First-principles data

Q: What does r2SCAN+rVV10 give for one Mg atom on a substrate-free 1T-HfS2 single layer with an isolated S vacancy in the upper atomic plane of S (as adsorbed, bottom-side approach) (remark: this method missed its lab check)?
A: The h above the central plane of the sheet is -2.50 Å.